Calculated properties

* bare Al(111), F atom (in F4W; bonded to W, and to Al of the surface; one of 3 alike) of the adsorbed product of the step WF5* → WF4* + F* (earlier: WF6 dissociates at its bond to F), coverage 0.91 per nm²: PBEsol ΔSCF on r²SCAN+rVV10 geometries (remark: not checked against measurements; not fully relaxed in its magnetic state; may be in another magnetic state; the product may have lower forms) F 1s binding energy shift relative to F bonded to W in gas-phase WF<sub>6</sub> (work function of the adsorbate-free surface added) -3.62 eV
* F on N's site with added H near the interface of Al2O3 on GaN(0001), 0.4 Å into the GaN from interface 1, the Ga face, (0001), of GaN against Al2O3: TASK (remark: one site in one model; a metastable level in HSE06; the same calculation in HSE06 missed its lab check) (+3/+2) charge transition level above the VBM of GaN 2.10 eV, (+2/+1) charge transition level above the VBM of GaN 0.33 eV
* α-cristobalite SiO2(101) with 4.9 single silanols per nm², C atom (in C8H19HfN2O2; bonded to 2 H, N and C; one of 2 alike) of the adsorbed product of the step O-Hf(NEtMe)3* + AcOH → O-Hf(NEtMe)2(OAc)* + HNEtMe (earlier: Hf(NEtMe)4 binds at O-H and loses NEtMe as HNEtMe), coverage 0.61 per nm²: HSE06 ΔSCF on r²SCAN+rVV10 geometries (remark: its lab check passed, but had no case like this; the product may have lower forms) C 1s BE (vs. E<sub>vac</sub> of the adsorbate-free surface, one-point calibration to experiment) 290.59 eV
* the reaction HCOOH* → COOH* + H* on Mo(321) precovered with 3.0 (CH3)3CN per nm², 1.67 nm² cell: harmonic transition-state theory on r²SCAN+rVV10//rev-vdW-DF2 (remark: the same calculation in rev-vdW-DF2 missed its lab check on clean surfaces' barriers; the layer has a lower arrangement that the search missed; counts from the reactant's rearranged layer; the search may have missed a lower arrangement of the layer; any barrier to entering the layer is left out) log10 γ (reaction probability per gas-phase collision with the surface, no blocking by the layer, 300 °C) 0.0
* amorphous Ga-Zn oxide (Ga:Zn = 5:1), O atom (bonded to 2 Ga and 1 Zn; 2.98 Å from the defect) at interstitial H (charge +1; as a hydroxyl; nearest metals Ga at 2.4 Å, Zn at 2.5 Å, Ga at 3.0 Å, Ga at 3.1 Å and Ga at 3.2 Å): LAK on r²SCAN geometries (remark: such values missed their lab check; a learned potential made the glass) ¹⁷O NMR quadrupolar coupling parameter C_Q 5.35 MHz
* Al(N(CH<sub>3</sub>)<sub>2</sub>)2(EtCp)_ads → Al(N(CH<sub>3</sub>)<sub>2</sub>)(EtCp)_ads + N(CH<sub>3</sub>)<sub>2</sub>_ads on the Al-terminated NiAl (100) surface: RPBE//rev-vdW-DF2 (remark: an adsorbate's ring lies on the surface, and has nearly left its metal) activation barrier relative to the adsorbed reactant 0.76 eV
* GeSe<sub>2</sub> in the amorphous state, one NH3 molecule, at one cell's bottleneck, centred 2.56 Å from the nearest atom of the undisturbed glass, closest contact H to Se 2.45 Å: r²SCAN on r²SCAN+rVV10 geometries (remark: not checked against measurements; a learned potential made the glass; a lower path may be missing) permeation barrier (highest point on the lowest-barrier path through the glass, relative to the free gas) 0.39 eV, diffusion barrier (highest point on the lowest-barrier path through the glass, relative to the lowest-energy site) 0.79 eV
* monoclinic ZrO<sub>2</sub>, defect pair of Ta substituting for Zr and N substituting for O, charge +1, spin 1/2, on the O site with 3 Zr at a mean 2.09 Å, about C1 symmetry, nucleus: O with 3 Zr at 2.03 to 2.18 Å, 2.81 Å from the atom with the most spin: HSE06 (remark: this charge is never the stable one) oxygen-17 hyperfine interaction tensor eigenvalue closest to zero -4.13 MHz, principal component of A(¹⁷O) with the second-largest magnitude -4.42 MHz, oxygen-17 hyperfine interaction tensor eigenvalue farthest from zero -18.8 MHz, core-polarization contribution to the ¹⁷O isotropic hyperfine coupling constant 3.92 MHz
* substitutional hydrogen on an oxygen site, H_O, in amorphous indium gallium magnesium oxide (In:Ga:Mg = 1:1:1), mean over sites: HISS (remark: a learned potential made the glass; not checked against measurements; leaves out levels buried in the valence band, so may be too shallow; some of its traps are shallow in r2SCAN, and may ionise in a larger cell) occupied Kohn–Sham defect level relative to the CBM, q = -1 -1.64 eV
* (0001) face of GaN with three quarters of its outermost gallium atoms bound to NH<sub>2</sub> and the remainder to NH<sub>3</sub>, reacted hexafluoroacetylacetone (enol) (split into C5HF6O2 (with no bond to the surface) and H (on N)), coverage 0.95 per nm²: r²SCAN on r²SCAN+rVV10 geometries (remark: the slab has an unscreened polarization field; other products may be lower) vacuum level with the adsorbate relative to that of the adsorbate-free surface 1.38 eV
* TiI4 adsorbed on the CH3-precovered, Si-terminated C54-TiSi2(111) surface (8.8 CH3/nm²), A = 1.36 nm²: RPBE//rev-vdW-DF2 (remark: the same calculation in rev-vdW-DF2 missed its lab check on clean surfaces; the surface itself rearranges; an adsorbed state may be short-lived; may include a further rebuilding of the surface; it binds differently on the clean surface) adsorption energy penalty vs. the clean surface (positive = weaker binding) 0.00 eV
* Al<sub>0.75</sub>Sc<sub>0.25</sub>N with 6.25% cation-site Zr doping compensated by 2.08% cation-site vacancies in the layered-hexagonal (h-BN-type) phase, layers held planar, clamped to the wurtzite phase's (0001) plane at +2% biaxial strain, one quasi-random Al32Sc12Zr3N48 cell: r²SCAN+rVV10 effective coordination number of N 4.0, average bond length of N 1.958 Å
* hexagonal NbSi<sub>2</sub> (#180), La substituting for Si, rich limits set by the pure elements or spontaneous vacancies, ignoring other compounds: optB86b-vdW on r²SCAN geometries (remark: not checked against measurements) heat of solution of bulk lanthanum at the Nb-rich limit 3.26 eV, heat of solution of bulk lanthanum at the Si-rich limit 4.06 eV
* amorphous In-Zn-O with In:Zn = 2:1, O atom (bonded to 3 In and 1 Zn; 3.02 Å from the defect) at an O vacancy with one H 3.7 Å away (charge -1; as H on metal; the missing O was bonded to 1 In and 2 Zn; the metals nearest to the vacant site are Zn at 1.7 Å, In at 1.8 Å, Zn at 1.8 Å, Zn at 3.0 Å and In at 3.4 Å): r²SCAN (remark: such values missed their lab check; a learned potential made the glass; it may ionize in a larger cell; metals trap two of the electrons, and in HSE06 such forms are almost never as stable as charge +1) ¹⁷O NMR quadrupolar coupling parameter C_Q 2.41 MHz, EFG asymmetry parameter η 0.79
* Bi substituted at the Ni position in non-crystalline Ni<sub>50</sub>Zr<sub>50</sub>, mean over sites: PBEsol on r²SCAN geometries (remark: not checked against measurements; a learned potential made the glass; only 1 site gave a value; sites were chosen for an easy hop of the host's atom) impurity–vacancy binding energy with a neighboring V_Ni (positive values mean attraction) 0.18 eV, activation barrier for a jump into an adjacent vacant Ni site 0.43 eV
* amorphous Ga-Zn oxide (Ga:Zn = 2:1), hydroxyl's O at interstitial H (charge +1): r²SCAN with a full core hole (remark: such values missed their lab check; a learned potential made the glass; some sites include a lasting rearrangement of the glass) O K-edge XANES onset-energy shift relative to the defect-free host at the same atom, averaged over the 12 sites coordinated by 2 Ga 1.58 eV, O K-edge XANES onset energy shift with respect to the same atom in the defect-free host, averaged over the 10 sites where the absorber is bonded to 1 Ga and 1 Zn 1.53 eV, O K-edge XANES onset energy shift with respect to the same atom in the defect-free host, averaged over the 8 sites where the absorber is bonded to 1 Ga and 2 Zn 2.05 eV, 32-site average of the O K-edge NEXAFS centroid shift with respect to the same atom in the defect-free cell 0.87 eV, shift in the centre of gravity of the O K-edge absorption with respect to the same atom in the absence of the defect, minimum across 32 sites 0.37 eV, O K-edge XANES centroid shift vs. the same atom without the defect (max of 32 sites) 1.33 eV
* gaseous Mg(OEt)2, name: diethoxomagnesium: binary-encounter-Bethe (BEB) theory on G0W0 levels//ωB97X-D3(BJ) (remark: not checked against measurements) electron impact energy at maximum σ<sub>ion</sub> 75 eV
* carbon substituting for oxygen together with added hydrogen near the amorphous Al<sub>2</sub>O<sub>3</sub>/amorphous In<sub>3</sub>GaZn<sub>2</sub>O<sub>8</sub> interface, 2.3 Å into the amorphous In3GaZn2O8 from interface 1: HSE06 (remark: one site in one model; the passivant doesn't stay bonded at the defect) net spin magnetic moment in charge state +5 0.00 μB
* reaction Cu(P(CH3)3)(Cp)* → Cu(Cp)* + P(CH3)3* on Cu(111): harmonic transition-state theory on rev-vdW-DF2 (remark: this method missed its lab check on barriers) log10 k<sub>f</sub>(200 °C) in s⁻¹ 7.3, log10 k<sub>f</sub>(300 °C) in s⁻¹ 8.1, log10 k<sub>f</sub>(400 °C) in s⁻¹ 8.7, log10(k<sub>rev</sub>/s⁻¹) at 300 °C, per site at unit coverages 6.3, log10 of the reaction probability per gas-surface collision at 300 °C 0.0
* slab model of the orthorhombic Pca21 HfO<sub>2</sub> (111) surface (free-standing, 6 cation layers), polar axis c, with 1 × (OH⁻ added on the positive face and H⁺ added on the negative face), doped with 2 Gd for Hf and 1 O vacancy per 45 Å² cell, dopants in the outermost cation layer at the polarization's positive face: r²SCAN+rVV10 (remark: not checked against measurements; includes a lasting rearrangement of the host; sensitive to the arrangement of H) doping-induced shift of the vacuum level at the positive polar face relative to that at the negative polar face -0.91 eV
* MgZnO2 (Pmc21) with Ge on 6.25% of the Mg sites (1.3×10²¹ cm⁻³), ordered alloy, periodic array of neutral dopants, at the undoped r2SCAN lattice, no spin-orbit coupling: LAK on r²SCAN geometries (remark: not checked against measurements; the conduction band edge is ill-defined) energy shift on doping of the lowest component of the split conduction band minimum -1.510 eV, spectral weight of the lowest level formed by splitting of the conduction band edge E<sub>c</sub> 25 %, shift of the second-lowest split CBM level upon doping 0.430 eV, unfolded spectral weight of the second-lowest component of the split conduction band minimum 71 %
* m-HfO<sub>2</sub>, defect pair of F in an interstitial position and Ca substituting for Hf, net spin 1 μB at charge -2 and 0 μB at charge -3, in a metastable form at charge -3: HSE06 (remark: one charge is never the lowest (negative U)) mass-weighted structural difference ΔQ = (Σ m<sub>i</sub> ΔR_i²)^½ between charge states -2 and -3 3.46 amu^½ Å, ΔR<sub>max</sub> between charge states -2 and -3 0.39 Å
* reaction Rh(C2H4)2(acac)* → Rh(C2H4)(acac)* + C2H4* on Rh(211) precovered with 7.9 NH per nm², 1.78 nm² cell, acac: acetylacetonate: rev-vdW-DF2 (remark: a lower path, on which other bonds change too, may exist) Rh–C distance in the transition state, breaking bond 3.09 Å, ν<sub>imag</sub> of the transition state (magnitude, slab frozen) 81 cm-1, net Bader charge on the adsorbate in the activated complex -0.20 e, ZPE correction to the forward barrier -0.09 eV
* monoclinic As<sub>2</sub>Se<sub>3</sub>, Ni in an interstitial position: DD-RSH-CAM (remark: a lower state may be missing; a less sure level; less sure for a partly filled d or f shell; this method missed its lab check) (+2/+1) level relative to the valence band maximum 1.58 eV, (+2/+1) level's depth below the conduction band minimum 0.58 eV
* amorphous Ga-Zn oxide (Ga:Zn = 1:5), Ga atom (bonded to 4 O; 3.51 Å from the defect) at an O vacancy holding one H (charge -1; as H on metal; the missing O was bonded to 4 Zn; nearest metals Zn at 1.9 Å, Zn at 2.0 Å, Zn at 2.1 Å, Zn at 2.2 Å and Zn at 3.4 Å): r²SCAN (remark: such values missed their lab check; a learned potential made the glass; it may ionize in a larger cell; metals trap two of the electrons, and in HSE06 such forms are almost never as stable as charge +1; the sign means little, as η is near 1) NQCC C_Q for Ga-71 -11.6 MHz, EFG asymmetry parameter η 0.96
* intermediate of the gas-phase ligand exchange Ru(CH2CHCH2)2(cod) + BH3 → RuH(CH2CHCH2)(cod) + BH2CH2CHCH2, singlet, with both the old and the new bonds; cod: 1,5-cyclooctadiene: PW6B95-D3(BJ)//ωB97X-D3(BJ) (remark: not checked against measurements) ΔH(298 K) relative to separated reactants -86.1 kJ/mol
* In3AlAs4 (P-43m), interstitial K, an ordered alloy: r²SCAN+rVV10 with HSE06 band edges + a hydrogenic model with r²SCAN's band mass (remark: a lower state may be missing; spin-orbit coupling matters here, and is left out) (+1/0) level relative to the valence band maximum 1.03 eV, (+1/0) level's depth below the conduction band minimum 0.00 eV
* short-circuited metal-insulator-metal stack (metal: Pt(111), insulator: wurtzite AlN(0001)), 8 cation planes thick, fcc Pt strained to fit the film, abrupt single-domain model, with 1/3 H added for each outermost cation at its top interface, polarized away from the top interface, at the interface that the polarization points away from: r²SCAN+rVV10 (remark: not checked against measurements; an electrode reconstructed) areal density of contacts between nitrogen in the film and platinum in the electrode 8.0 per nm², minimum distance between N in the film and Pt in the electrode 2.16 Å, mean interfacial bond length between film N and electrode Pt 2.17 Å, areal density of contacts between aluminum in the film and platinum in the electrode 8.0 per nm², minimum distance between Al in the film and Pt in the electrode 2.98 Å, mean interfacial bond length between film Al and electrode Pt 2.98 Å
* the gas-phase protolysis Ti(CH3)(NH2)Cp2 + NH3 → Ti(NH2)2Cp2 + CH4: transition-state theory with Eckart tunneling on r²SCAN-D4//ωB97X-D3(BJ) (remark: the same calculation in ωB97M-V missed its lab check on rates) log10 k at 100 °C (high-pressure limit, k in cm³ molecule⁻¹ s⁻¹) -32.1, log10 k at 200 °C (high-pressure limit, k in cm³ molecule⁻¹ s⁻¹) -28.1, log10 k at 300 °C (high-pressure limit, k in cm³ molecule⁻¹ s⁻¹) -25.4, log10 k at 400 °C (high-pressure limit, k in cm³ molecule⁻¹ s⁻¹) -23.5
* gaseous BCl2(Me-amd), name: dichloro(N,N'-dimethylacetamidinato)borane: G0W0@ωB97X-D3(BJ)//ωB97X-D3(BJ) binding energy of the occupied level numbered 1 from the HOMO, degenerate sets counted once 9.0 eV, binding energy of the occupied level numbered 2 from the HOMO, degenerate sets counted once 10.3 eV, binding energy of the occupied level numbered 3 from the HOMO, degenerate sets counted once 10.7 eV, binding energy of the occupied level numbered 4 from the HOMO, degenerate sets counted once 10.9 eV, binding energy of the occupied level numbered 5 from the HOMO, degenerate sets counted once 11.8 eV, binding energy of the occupied level numbered 6 from the HOMO, degenerate sets counted once 12.8 eV
* HfF<sub>4</sub> (-111) surface, reaction Hf* + 4 F* + SiH4(g) → Hf vacancy + HfHF3(g) + SiH3F(g) at a top Hf atom (originally bonded to 6 F), 1.78 nm² cell: HSE06-D3(BJ)//r²SCAN+rVV10 (remark: r2SCAN+rVV10 missed its lab check on which materials etch) ΔE<sub>rxn</sub> per atom removed (overall reaction) 3.75 eV
* 3C-SiC (#216), Li substituting for C, charge +1, 2 unpaired electrons, Li relaxed off the site, like an interstitial beside a vacancy: r²SCAN (remark: rough, as a distortion around the defect is nearly unstable) stretching constant k(Li–Si) for the 7th nearest Si among atoms neighboring Li or its starting site 0.1 eV/Å²